Simulation summary

EAM (force field) predicts that Ta7W [Im-3m] (+1.5% biaxial strain in the (001) plane) has a strain energy Es of 6.015 meV per atom and an average in-plane stress (tensile positive) of 3.642 GPa.
DFT (LDA) predicts that Hf1 O6 Sn1 Sr2 [No. 123] has a volume per atom of 13 A^3/atom.
DFT-PBEsol gives BST 50/50 [No. 123] (-3% uniaxial strain parallel to [001]) a me* of 0.55 m0.
AM05 predicts that Cd1 Mg2 O4 Zn1 [No. 6] (+0.8% (001) biaxial strain) has a volume per atom of 13 A^3/atom.
mBJ gives Mg1 O2 Zn1 [No. 156] (-1.5% (0001) biaxial strain) a directionally averaged hole effective mass (harmonic mean) of 1.469 m0.
DFT-PBE predicts that Ag2 Ni1 Pd1 [No. 47] (+1.6% (010) biaxial strain, out-of-plane dimension fixed) has a magnetic moment of 0.1 Bohr magnetons per atom.
rigid-ion Morse (force field) predicts that Ge1 O4 Sn1 [No. 31] (-3% (010) biaxial strain) has a strain energy Es of 24.46 meV per atom and an average in-plane stress (tensile positive) of -12.59 GPa.
DFT-PBEsol gives Al1 Ga1 In2 S6 [No. 187] a Hill-averaged shear modulus GH of 30.07 GPa, an isotropic Young's modulus in the Voigt–Reuss–Hill (VRH) scheme of 80.47 GPa, a C11 of 117.0 GPa, a C12 of 82.74 GPa and a C13 of 48.33 GPa.
GFN1-xTB (tight binding) predicts that C1 Ge3 [No. 186] has a bulk modulus of 95 GPa.
DFT-PBEsol predicts that SrSc2TiO6 [R32] has a formation enthalpy of -3.2 eV atom⁻¹.
DFT-PBEsol gives Ca1 Mg14 Nb1 [No. 187] (+0.8% (0001) biaxial strain) a volume per atom of 23 A^3/atom.
MACE-MPA-0 (machine-learned potential) gives Lu1 Na1 O6 Zr2 [No. 225] a Hill-averaged shear modulus GH of 68.05 GPa, an isotropic Young's modulus in the Voigt–Reuss–Hill (VRH) scheme of 179.7 GPa, a C11 of 334.5 GPa, a C12 of 83.14 GPa, a C44 of 43.98 GPa and a Poisson's ratio νH in the Hill approximation of 0.321.
GFN1-xTB (tight binding) gives Pt2 Se6 Zr1 [No. 164] (remark: doubtful: it relaxed to a cell whose proportions differ from the given one's by over 8%) a volume per atom of 20 A^3/atom.
r2SCAN+D3(BJ) predicts that Pt1 Se4 Zr1 [No. 10] (at 1.5 GPa) has a longest center-to-vertex distance in the Se coordination polyhedron of 2.677 Å and a volume strain εV of -3.974 %.
DFT-PBE gives H4 Mg1 Sr1 [No. 36] a static dielectric constant ε0 of 13.
DFT-PBE gives KBiTi2O6 [Pmm2] a volume per atom of 14 A^3/atom.
PET-OMAD-S (machine-learned potential) gives As2 Ga3 Sb1 [No. 156] a Hill-averaged shear modulus GH of 34.05 GPa, an isotropic Young's modulus in the Voigt–Reuss–Hill (VRH) scheme of 85.05 GPa, a C11 of 106.8 GPa, a C12 of 33.12 GPa, a C13 of 27.92 GPa and a C33 of 116.8 GPa.
DFT-PBE gives lanthanum monoselenide [No. 225] (at the lattice parameters of LaTe) (remark: without LO-TO splitting) a maximum zone-center phonon frequency (no LO-TO splitting) of 119 1/cm.
MACE-MPA-0+D3(BJ) (machine-learned potential) gives Ga1 In1 S2 [No. 160] a Hill-averaged shear modulus GH of 23.20 GPa, an isotropic Young's modulus in the Voigt–Reuss–Hill (VRH) scheme of 57.25 GPa, a C11 of 82.83 GPa, a C12 of 28.06 GPa, a C13 of 7.89 GPa and a C33 of 73.20 GPa.
DFT-r2SCAN gives a freestanding sheet of Te4 V1 W1 (at the lattice parameters of WMoTe4) a WF of 5.0 eV.
DFT-r2SCAN gives In1 Sb1 Te3 [No. 2] a mean density of states in a window of roughly ±0.2 eV centred on EF of 0.251 states/eV per atom.
DFT-PBEsol predicts that antiferrodistortive strontium titanium oxide (-0.75% (001) biaxial strain) has a lowest optical phonon frequency at Γ (imaginary shown as negative) of -86.78 1/cm, an orientationally averaged electronic relative permittivity εr,∞ of 6.361 and an orientationally averaged refractive index in the long-wavelength limit of 2.522. When unstrained SrTiO3 (Pm-3m) is measured, the electronic permittivity is 6.1 (refractive index squared) and the refractive index is 2.41 (visible light).
rev-vdW-DF2 gives S2 Se2 Sn1 V1 [No. 156] (+1.6% (0001) biaxial strain, out-of-plane dimension fixed) a mean density of states in a window of roughly ±0.2 eV centred on EF of 0.507 states/eV per atom, a near-EF spin polarization of 79.41 %, a maximum atom-resolved spin moment of 1.220 μB, a strain energy Es of 4.809 meV per atom and an average in-plane stress (tensile positive) of 2.108 GPa.
DFT-PBE gives C1 N1 Nb2 [No. 166] a mean density of states in a window of roughly ±0.4 eV centred on EF of 0.326 states/eV per atom and an E − E(P4/mmm ordering) of -35.33 meV per atom.